crystal	space group	experiment	method	result
brannerite-type CdO₆V₂	-	density = 4280 kg/m³, or 4.28 g/cm³	r²SCAN	theoretical density 4.80 g/cc; energy relative to competing phases -11 meV/atom; cohesive energy 5.35 eV/atom
CuTi₂	I4/mmm	-	r²SCAN	theoretical density 5.80 g/cc; energy relative to competing phases -23 meV/atom; cohesive energy 4.53 eV/atom; N(E_F) 0.45 per eV per atom
KLaSiSe4	P21	-	r²SCAN	theoretical density 4.15 g/cc; energy relative to competing phases -45 meV/atom; cohesive energy 4.30 eV/atom
In₄S₈Sn	R3m	-	r2SCAN+rVV10	theoretical density 4.55 g/cc; energy relative to competing phases 17 meV/atom; cohesive energy 3.65 eV/atom
Ni₃Pa	R-3m	-	r²SCAN	theoretical density 12.19 g/cc; energy relative to competing phases 13 meV/atom; cohesive energy 5.47 eV/atom; N(E_F) 0.95 per eV per atom
ordered In₀.₅Ga₁.₅O₃	Cm	-	r²SCAN	theoretical density 6.10 g/cc; energy relative to competing phases 23 meV/atom; cohesive energy 4.77 eV/atom
Al₂MgS₄	P-3m1	-	r2SCAN+rVV10	theoretical density 2.39 g/cc; energy relative to competing phases 36 meV/atom; cohesive energy 4.46 eV/atom
wolframite-type InNbO₄	-	-	r²SCAN	theoretical density 6.22 g/cc; energy relative to competing phases -54 meV/atom; cohesive energy 5.88 eV/atom
Ba2ZrSe2S2	I4/mmm	-	r2SCAN+rVV10	theoretical density 4.82 g/cc; energy relative to competing phases -25 meV/atom; cohesive energy 5.36 eV/atom
Sc4AuGa3	P4/mmm	-	r2SCAN+rVV10	theoretical density 6.51 g/cc; energy relative to competing phases 33 meV/atom; cohesive energy 4.42 eV/atom; N(E_F) 0.53 per eV per atom
BaBiCu	P6₃/mmc	-	r2SCAN+rVV10	theoretical density 7.50 g/cc; energy relative to competing phases 62 meV/atom; cohesive energy 3.64 eV/atom; N(E_F) 0.04 per eV per atom
C₅Hf₈	R-3m	-	r²SCAN	theoretical density 12.48 g/cc; energy relative to competing phases 26 meV/atom; cohesive energy 7.71 eV/atom; N(E_F) 0.30 per eV per atom
CaCu2O4	I41/amd	-	r2SCAN+U+rVV10	theoretical density 4.37 g/cc; energy relative to competing phases 153 meV/atom
As₂CaMg₂	P-3m1	density = 3.4 g/cm³ (Al2CaSi2 type, X-ray density)	r2SCAN+rVV10	theoretical density 3.43 g/cc; cohesive energy 3.53 eV/atom
O₄RhSr₂	I4₁/acd	-	r²SCAN	theoretical density 5.93 g/cc; energy relative to competing phases -18 meV/atom; cohesive energy 5.12 eV/atom; N(E_F) 0.37 per eV per atom
RbTe₂Y	P6₃/mmc	-	r2SCAN+rVV10	theoretical density 4.83 g/cc; energy relative to competing phases -138 meV/atom; cohesive energy 4.19 eV/atom
HfMnTa	I4mm	-	r²SCAN	theoretical density 13.93 g/cc; energy relative to competing phases 112 meV/atom; cohesive energy 5.84 eV/atom; N(E_F) 0.84 per eV per atom
double perovskite AlO₆Sr₂Ta	Fm-3m	-	r2SCAN+rVV10	theoretical density 6.79 g/cc; energy relative to competing phases -70 meV/atom; cohesive energy 6.75 eV/atom
ThNi2Si2	I4/mmm	density = 8.49 g/cm³ (ThCr2Si2 type, X-ray density, X-ray diffraction)	r²SCAN	theoretical density 8.54 g/cc; energy relative to competing phases 14 meV/atom; cohesive energy 5.77 eV/atom; N(E_F) 0.50 per eV per atom
AgBi₇Sb₂₄Se₄₈	Cm	-	r2SCAN+rVV10	theoretical density 6.07 g/cc; energy relative to competing phases 30 meV/atom; cohesive energy 3.01 eV/atom; N(E_F) 0.13 per eV per atom
Co₂In₃La₉	P-3m1	-	r²SCAN	theoretical density 6.50 g/cc; energy relative to competing phases 29 meV/atom; cohesive energy 4.05 eV/atom; N(E_F) 0.84 per eV per atom
InSbSe	Pm	-	r2SCAN+rVV10	theoretical density 5.22 g/cc; energy relative to competing phases 28 meV/atom; cohesive energy 3.11 eV/atom
F₅O₂Sb₃	P2/c	-	r2SCAN+rVV10	theoretical density 5.01 g/cc; energy relative to competing phases -8 meV/atom; cohesive energy 4.03 eV/atom
CuLiO	I4/mmm	-	r²SCAN	theoretical density 4.26 g/cc; cohesive energy 4.07 eV/atom
Ca₇CdCe₈H₄₈Re₈	F-43m	-	r2SCAN+U	theoretical density 6.39 g/cc
Bi₇O₇₂ScV₂₄	C2	-	r²SCAN	theoretical density 4.11 g/cc; energy relative to competing phases 54 meV/atom; cohesive energy 5.55 eV/atom
BiLa₃O₆	Ibca	-	r²SCAN	theoretical density 6.63 g/cc; energy relative to competing phases 56 meV/atom; cohesive energy 6.17 eV/atom
Co₇GeO₄₈Sr₁₆Te₈	P-1	-	r2SCAN+U	theoretical density 5.98 g/cc; energy relative to competing phases 37 meV/atom
ordered Zr₀.₅Ti₁.₅Ge	I4mm	-	r²SCAN	theoretical density 6.06 g/cc; energy relative to competing phases 34 meV/atom; cohesive energy 5.30 eV/atom; N(E_F) 0.55 per eV per atom
BiSe₂	C2/m	-	r2SCAN+D4	theoretical density 7.21 g/cc; energy relative to competing phases 17 meV/atom
La3Se4	I-43d	-	r2SCAN+rVV10	theoretical density 6.55 g/cc; energy relative to competing phases 6 meV/atom; cohesive energy 5.68 eV/atom; N(E_F) 0.94 per eV per atom
CaNS₂Y₂	P-3m1	-	r²SCAN	theoretical density 4.28 g/cc; energy relative to competing phases 46 meV/atom; cohesive energy 5.69 eV/atom; N(E_F) 0.22 per eV per atom